Simulation summary

gas-phase reaction TaF(OH)4 → TaF(OH)3 + OH by a collision-limit estimate on ωB97M-V//PBE0-D3(BJ) (remark: not checked against measurements) -> log10 of the upper-bound first-order rate constant (s⁻¹) in the high-pressure limit at 200 °C -33.1, log10 of the upper-bound first-order rate constant (s⁻¹) in the high-pressure limit at 300 °C -23.9, log10 of the upper-bound first-order rate constant (s⁻¹) in the high-pressure limit at 400 °C -17.4
gas-phase reaction SnMe(NMe2)3 → Sn(NMe2)3 + Me by a collision-limit estimate on ωB97M(2)//PBE0-D3(BJ) (remark: not checked against measurements) -> log10 of the upper-bound first-order rate constant (s⁻¹) in the high-pressure limit at 200 °C -11.6, log10 of the upper-bound first-order rate constant (s⁻¹) in the high-pressure limit at 300 °C -6.4, log10 of the upper-bound first-order rate constant (s⁻¹) in the high-pressure limit at 400 °C -2.8
gas-phase reaction Ca(Me-amd)2 → Ca(Me-amd) + Me-amd, Me-amd: N,N'-dimethylacetamidinato by a collision-limit estimate on ωB97M(2)//PBE0-D3(BJ) (remark: not checked against measurements) -> log10 of the upper-bound first-order rate constant (s⁻¹) in the high-pressure limit at 200 °C -26.1, log10 of the upper-bound first-order rate constant (s⁻¹) in the high-pressure limit at 300 °C -18.0, log10 of the upper-bound first-order rate constant (s⁻¹) in the high-pressure limit at 400 °C -12.3
gas-phase reaction [ZrF4]2 → 2 ZrF4 by a collision-limit estimate on CCSD(T)//PBE0-D3(BJ) (remark: not checked against measurements) -> log10 of the upper-bound first-order rate constant (s⁻¹) in the high-pressure limit at 200 °C 5.8, log10 of the upper-bound first-order rate constant (s⁻¹) in the high-pressure limit at 300 °C 7.9, log10 of the upper-bound first-order rate constant (s⁻¹) in the high-pressure limit at 400 °C 9.3
gas-phase reaction AlCl2(NH2) → AlCl(NH2) + Cl by a collision-limit estimate on ωB97M-V//PBE0-D3(BJ) (remark: not checked against measurements) -> log10 of the upper-bound first-order rate constant (s⁻¹) in the high-pressure limit at 200 °C -38.6, log10 of the upper-bound first-order rate constant (s⁻¹) in the high-pressure limit at 300 °C -28.9, log10 of the upper-bound first-order rate constant (s⁻¹) in the high-pressure limit at 400 °C -22.1
gas-phase reaction AsH2(CF3) → AsH2 + CF3 by a collision-limit estimate on CCSD(T)//PBE0-D3(BJ) (remark: not checked against measurements) -> log10 of the upper-bound first-order rate constant (s⁻¹) in the high-pressure limit at 200 °C -11.0, log10 of the upper-bound first-order rate constant (s⁻¹) in the high-pressure limit at 300 °C -5.9, log10 of the upper-bound first-order rate constant (s⁻¹) in the high-pressure limit at 400 °C -2.4
gas-phase reaction GaMe(OMe)2 → Ga(OMe)2 + Me by a collision-limit estimate on ωB97M-V//PBE0-D3(BJ) (remark: not checked against measurements) -> log10 of the upper-bound first-order rate constant (s⁻¹) in the high-pressure limit at 200 °C -17.3, log10 of the upper-bound first-order rate constant (s⁻¹) in the high-pressure limit at 300 °C -11.1, log10 of the upper-bound first-order rate constant (s⁻¹) in the high-pressure limit at 400 °C -6.8
the gas-phase reaction HfF4(PMe3) → HfF4 + PMe3 by a collision-limit estimate on PBE0-D3(BJ) (remark: not checked against measurements) -> log10 of the upper-bound first-order rate constant (s⁻¹) in the high-pressure limit at 200 °C 7.7, log10 of the upper-bound first-order rate constant (s⁻¹) in the high-pressure limit at 300 °C 9.4, log10 of the upper-bound first-order rate constant (s⁻¹) in the high-pressure limit at 400 °C 10.7
gas-phase reaction [CuMe]2 → 2 CuMe by a collision-limit estimate on CCSD(T)//PBE0-D3(BJ) (remark: not checked against measurements) -> log10 of the upper-bound first-order rate constant (s⁻¹) in the high-pressure limit at 200 °C 0.9, log10 of the upper-bound first-order rate constant (s⁻¹) in the high-pressure limit at 300 °C 3.5, log10 of the upper-bound first-order rate constant (s⁻¹) in the high-pressure limit at 400 °C 5.3
gas-phase reaction Ti(MeCp)I3 → Ti(MeCp)I2 + I by a collision-limit estimate on PBE0-D3(BJ) (remark: not checked against measurements) -> log10 of the upper-bound first-order rate constant (s⁻¹) in the high-pressure limit at 200 °C -5.7, log10 of the upper-bound first-order rate constant (s⁻¹) in the high-pressure limit at 300 °C -1.7, log10 of the upper-bound first-order rate constant (s⁻¹) in the high-pressure limit at 400 °C 1.2
gas-phase reaction Mn(mmp)2 → Mn(mmp) + mmp, mmp: 1-methoxy-2-methyl-2-propoxo by a collision-limit estimate on PBE0-D3(BJ) (remark: not checked against measurements) -> log10 of the upper-bound first-order rate constant (s⁻¹) in the high-pressure limit at 200 °C -23.2, log10 of the upper-bound first-order rate constant (s⁻¹) in the high-pressure limit at 300 °C -15.4, log10 of the upper-bound first-order rate constant (s⁻¹) in the high-pressure limit at 400 °C -10.0
gas-phase reaction InF3(C2H4) → InF3 + C2H4 by a collision-limit estimate on CCSD(T)//PBE0-D3(BJ) (remark: not checked against measurements) -> log10 of the upper-bound first-order rate constant (s⁻¹) in the high-pressure limit at 200 °C 8.0, log10 of the upper-bound first-order rate constant (s⁻¹) in the high-pressure limit at 300 °C 9.4, log10 of the upper-bound first-order rate constant (s⁻¹) in the high-pressure limit at 400 °C 10.3
the gas-phase reaction SnMe3(Me-amd) → SnMe2(Me-amd) + Me, Me-amd: N,N'-dimethylacetamidinato by a collision-limit estimate on r2SCAN-D4//PBE0-D3(BJ) (remark: not checked against measurements) -> log10 of the upper-bound first-order rate constant (s⁻¹) in the high-pressure limit at 200 °C -8.9, log10 of the upper-bound first-order rate constant (s⁻¹) in the high-pressure limit at 300 °C -4.0, log10 of the upper-bound first-order rate constant (s⁻¹) in the high-pressure limit at 400 °C -0.6
gas-phase reaction GeH2(NHMe2) → GeH2 + HNMe2 by a collision-limit estimate on CCSD(T)//PBE0-D3(BJ) (remark: not checked against measurements) -> log10 of the upper-bound first-order rate constant (s⁻¹) in the high-pressure limit at 200 °C 4.6, log10 of the upper-bound first-order rate constant (s⁻¹) in the high-pressure limit at 300 °C 6.9, log10 of the upper-bound first-order rate constant (s⁻¹) in the high-pressure limit at 400 °C 8.4
gas-phase reaction Fe(iPr-fmd)2 → Fe(iPr-fmd) + iPr-fmd, iPr-fmd: N,N'-diisopropylformamidinato by a collision-limit estimate on r2SCAN-D4//PBE0-D3(BJ) (remark: not checked against measurements; a ground state's spin is unsure) -> log10 of the upper-bound first-order rate constant (s⁻¹) in the high-pressure limit at 200 °C -25.1, log10 of the upper-bound first-order rate constant (s⁻¹) in the high-pressure limit at 300 °C -17.1, log10 of the upper-bound first-order rate constant (s⁻¹) in the high-pressure limit at 400 °C -11.5
gas-phase reaction NI → N + I by a collision-limit estimate on r2SCAN-D4//PBE0-D3(BJ) (remark: not checked against measurements) -> log10 of the upper-bound first-order rate constant (s⁻¹) in the high-pressure limit at 200 °C -5.4, log10 of the upper-bound first-order rate constant (s⁻¹) in the high-pressure limit at 300 °C -1.9, log10 of the upper-bound first-order rate constant (s⁻¹) in the high-pressure limit at 400 °C 0.6